Calculated properties

Q: What does the study of a defect (r2SCAN, against HSE06's band edges) give for hydrogen in an interstitial position in Ag3Sn2Ge3P6 (I-43m)?
A: The defect's formation energy in mid-gap, under the growth that favours it is 1.64 eV.

Q: What does DFT (r2SCAN) give for thallium copper bromide (Tl3Cu2Br6) (I4/mmm)?
A: The volume is 30.2 Å³ per atom.

Q: What does DFT (r2SCAN) give for magnesium in an interstitial position in hafnium boride (Hf2B3) (Cmcm)?
A: The change of the cell's net moment with one Mg atom added is 0.00 μB.

Q: What does DFT (r2SCAN) give for Mn3Ge2 (R-3m)?
A: The largest atomic moment is 3.23 μB, the magnetisation is 0.00 T, the size of the spin polarisation at Fermi level is 0.00 % and the lead of parallel spins over the best other order is -96 meV per magnetic atom.

Task: estimate the GW (G₀W₀@r2SCAN) result for indium sulfide (In2S3) (I4_1/amd) (start: r²SCAN).
Answer: theoretical band gap 2.11 eV
In the lab, In2S3 (I41/amd) shows a band gap of 2.0 eV (β).

Task: estimate the DFT (r2SCAN) result for intermetallic NiCu2 (P-3m1).
Answer: formation energy 0.02 eV per atom

Task: estimate the r2SCAN+rVV10 result for Na2CdGe2Se6 (Cc).
Answer: formation energy -0.71 eV per atom

Q: What does DFT (r2SCAN) give for Y2Pt3In5 (Cmc21)?
A: The formation energy is -0.86 eV per atom.

Task: estimate the r2SCAN+rVV10 result for the (310) surface of GaAl3Sb4 (P-43m).
Answer: surface energy 0.84 J/m²

Task: estimate the DFT (r2SCAN) result for Ni25Si9C (P3) (non-spin-polarized).
Answer: formation energy -0.38 eV per atom

Task: estimate the r2SCAN+U result for the (011) facet of vanadium oxide (V6O11) (P-1).
Answer: surface energy 1.09 J/m²

Q: What does hybrid DFT (HSE06) give for BaGe3O4 (P-62c)?
A: The theoretical least direct gap is 3.07 eV and the theoretical band gap with spin-orbit coupling is 3.06 eV.

Task: estimate the DFT (r2SCAN) result for sodium niobium oxide (NaNb3O8) (P2_1/m) (non-spin-polarized).
Answer: formation energy -2.74 eV per atom

Task: estimate the DFT (r2SCAN) result for scandium manganese antimonide (Sc6MnSb2) (P-62m).
Answer: net magnetic moment 0.14 μB per atom

Task: estimate the r2SCAN+rVV10 result for the Ag2PbHgSe3S(110) surface (Cm).
Answer: surface energy 0.37 J/m²

Q: What does r2SCAN+rVV10 give for KAg2PS4 (I-42m)?
A: The net magnetic moment is 0.00 μB per atom.

Task: estimate the a search for hops corrected in HSE06 (with a learned potential, which alone relaxed some or all structures) result for samarium gallium oxide (Sm3Ga5O12) (Ia-3d).
Answer: migration barrier for interstitial H in all three directions, by HSE06 0.42 eV

Task: estimate the DFT (r2SCAN) result for Li2TiSiO5 (P4/nmm).
Answer: electronic permittivity by r2SCAN 3.34

Task: estimate the HSEsol result for thallium magnesium zinc chloride (Tl24MgZn7Cl40) (I-4m2).
Answer: theoretical band gap with spin-orbit coupling 3.74 eV, density 5.72 g/cm³ and energy above competing phases 4 meV/atom

Task: estimate the DFT (r2SCAN) result for CoNiGa2 (Fm-3m).
Answer: volume 11.9 Å³ per atom

Task: estimate the DFT (r2SCAN) result for lanthanum nickel germanide (La4Ni3Ge) (Pmm2).
Answer: net magnetic moment 0.00 μB per atom

Task: estimate the DFT (r2SCAN) result for chlorine in an interstitial position in manganese cobalt boride (MnCo10B3) (Fm-3m).
Answer: binding energy of one added Cl atom -1.97 eV, volume that one added Cl atom takes up 10.6 Å³ and change of the cell's net moment with one Cl atom added -0.80 μB

Task: estimate the DFT (r2SCAN) result for YZrSn (P4/nmm) (remark: the magnetic order is undecided).
Answer: net magnetic moment 0.05 μB per atom

Task: estimate the G₀W₀@r2SCAN result for magnesium zirconium oxide (Mg2ZrO4) (C2/m) (start: r²SCAN).
Answer: least direct gap by G0W0 from r2SCAN 6.60 eV and excess of the least direct gap over the band gap by G0W0 from r2SCAN 0.00 eV